Calculated properties

According to PBE with independent particles and HSE06's gap, at 589 nm, Tm₂O₃ (thulia) (C2/m) (gap: HSE06, wavelength: 589, thickness: 500) (remark: 4f levels left out) has a refractive index at 589 nm, if that lies below the direct gap of 2.00 and a birefringence at 589 nm, if that lies below the direct gap of 0.039. According to r2SCAN+rVV10 with independent particles and HSE06's gap, at 589 nm, Cs₂BaBr₄ (I4̄2d) (gap: HSE06, wavelength: 589, thickness: 500) has a refractive index at 589 nm, if that lies below the direct gap of 1.80 and a birefringence at 589 nm, if that lies below the direct gap of 0.012. According to r2SCAN with independent particles and HSE06's gap, at 589 nm, NaSi2BO6 (C2) (gap: HSE06, wavelength: 589, thickness: 500) has a refractive index at 589 nm, if that lies below the direct gap of 1.53 and a birefringence at 589 nm, if that lies below the direct gap of 0.008. At the r2SCAN+rVV10 with independent particles and HSE06's gap, at 589 nm level, NbSiCl₈ (C2/m) (gap: HSE06, wavelength: 589, thickness: 500) shows a refractive index at 589 nm, if that lies below the direct gap of 2.04 and a birefringence at 589 nm, if that lies below the direct gap of 0.325. At the r2SCAN with independent particles and HSE06's gap, at 589 nm level, Lu2TaO4(AsO4) (I-4) (gap: HSE06, wavelength: 589, thickness: 500) shows a refractive index at 589 nm, if that lies below the direct gap of 2.02 and a birefringence at 589 nm, if that lies below the direct gap of 0.073. At the r2SCAN+rVV10 with independent particles and HSE06's gap, at 589 nm level, TiNBr (titanium nitride bromide) (Pca2₁) (gap: HSE06, wavelength: 589, thickness: 500) shows a refractive index at 589 nm, if that lies below the direct gap of 2.37 and a birefringence at 589 nm, if that lies below the direct gap of 0.172. According to r2SCAN+D4 with independent particles and HSE06's gap, at 589 nm, LaTeI (P2₁/c) (gap: HSE06, wavelength: 589, thickness: 500) has a refractive index at 589 nm, if that lies below the direct gap of 2.85 and a birefringence at 589 nm, if that lies below the direct gap of 0.378. At the r2SCAN with independent particles and G0W0's gap, at 589 nm level, Rb2Li2SnO4 (P-1) (gap: G0W0, wavelength: 589, thickness: 500) shows a refractive index at 589 nm, if that lies below the direct gap of 1.67 and a birefringence at 589 nm, if that lies below the direct gap of 0.058. According to r2SCAN+rVV10 with independent particles and HSE06's gap, at 589 nm, orthorhombic perovskite calcium hafnate (gap: HSE06, wavelength: 589, thickness: 500) has a refractive index at 589 nm, if that lies below the direct gap of 1.99 and a birefringence at 589 nm, if that lies below the direct gap of 0.017. According to r2SCAN+rVV10 with independent particles and HSE06's gap, at 589 nm, AlSb (F-43m) (gap: HSE06, wavelength: 589, thickness: 500) has a refractive index at 589 nm, if that lies below the direct gap of 3.69 and a birefringence at 589 nm, if that lies below the direct gap of 0.000. At the r2SCAN+rVV10 with independent particles and G0W0's gap, at 589 nm level, Rb₂O₂ (rubidium peroxide) (Immm) (gap: G0W0, wavelength: 589, thickness: 500) shows a refractive index at 589 nm, if that lies below the direct gap of 1.59 and a birefringence at 589 nm, if that lies below the direct gap of 0.117. According to r2SCAN with independent particles and HSE06's gap, at 589 nm, BeCO3 (Ama2) (gap: HSE06, wavelength: 589, thickness: 500) has a refractive index at 589 nm, if that lies below the direct gap of 1.56 and a birefringence at 589 nm, if that lies below the direct gap of 0.144. At the r2SCAN+U with independent particles and HSE06's gap, at 589 nm level, LiCoVSiO₆ (C2) (gap: HSE06, wavelength: 589, thickness: 500) shows a refractive index at 589 nm, if that lies below the direct gap of 2.05 and a birefringence at 589 nm, if that lies below the direct gap of 0.086. At the r2SCAN with independent particles and G0W0's gap, at 589 nm level, Ca3P3N7 (P2/c) (gap: G0W0, wavelength: 589, thickness: 500) shows a refractive index at 589 nm, if that lies below the direct gap of 2.02 and a birefringence at 589 nm, if that lies below the direct gap of 0.051. At the r2SCAN with independent particles and HSE06's gap, at 589 nm level, Lu3GaO6 (Cmc21) (gap: HSE06, wavelength: 589, thickness: 500) shows a refractive index at 589 nm, if that lies below the direct gap of 1.97 and a birefringence at 589 nm, if that lies below the direct gap of 0.036. According to r2SCAN with independent particles and HSE06's gap, at 589 nm, Sc4(SO3)(SO4)5 (P1) (gap: HSE06, wavelength: 589, thickness: 500) has a refractive index at 589 nm, if that lies below the direct gap of 1.63 and a birefringence at 589 nm, if that lies below the direct gap of 0.043. According to r2SCAN with independent particles and HSE06's gap, at 589 nm, LuBiO₃ (Pnma) (gap: HSE06, wavelength: 589, thickness: 500) has a refractive index at 589 nm, if that lies below the direct gap of 2.36 and a birefringence at 589 nm, if that lies below the direct gap of 0.069. According to r2SCAN with independent particles and HSE06's gap, at 589 nm, thortveitite-type indium disilicate (gap: HSE06, wavelength: 589, thickness: 500) has a refractive index at 589 nm, if that lies below the direct gap of 1.76 and a birefringence at 589 nm, if that lies below the direct gap of 0.069. According to r2SCAN+rVV10 with independent particles and HSE06's gap, at 589 nm, vacancy-ordered double perovskite Cs2HfBr6 (Fm-3m) (gap: HSE06, wavelength: 589, thickness: 500) has a refractive index at 589 nm, if that lies below the direct gap of 1.93 and a birefringence at 589 nm, if that lies below the direct gap of 0.000. According to r2SCAN with independent particles and HSE06's gap, at 589 nm, GePO₂F₅ (C2) (gap: HSE06, wavelength: 589, thickness: 500) has a refractive index at 589 nm, if that lies below the direct gap of 1.42 and a birefringence at 589 nm, if that lies below the direct gap of 0.037. At the r2SCAN with independent particles and HSE06's gap, at 589 nm level, BaCdAu₂(CN)₆ (P1) (gap: HSE06, wavelength: 589, thickness: 500) shows a refractive index at 589 nm, if that lies below the direct gap of 1.89 and a birefringence at 589 nm, if that lies below the direct gap of 0.235. According to r2SCAN+rVV10 with independent particles and HSE06's gap, at 589 nm, RbLu2F7 (Pmmn) (gap: HSE06, wavelength: 589, thickness: 500) has a refractive index at 589 nm, if that lies below the direct gap of 1.60 and a birefringence at 589 nm, if that lies below the direct gap of 0.029. According to r2SCAN+rVV10 with independent particles and HSE06's gap, at 589 nm, rhombohedral lead zirconium oxide (R3c) (gap: HSE06, wavelength: 589, thickness: 500) has a refractive index at 589 nm, if that lies below the direct gap of 2.40 and a birefringence at 589 nm, if that lies below the direct gap of 0.035. At the r2SCAN+rVV10 with independent particles and HSE06's gap, at 589 nm level, RbTlSbF₅ (Cm) (gap: HSE06, wavelength: 589, thickness: 500) shows a refractive index at 589 nm, if that lies below the direct gap of 1.76 and a birefringence at 589 nm, if that lies below the direct gap of 0.052.